Calculated properties

Mo4S5Se2Te (Pm), sheet, 2 layers | rVV10 | cleavage energy 0.5 J/m²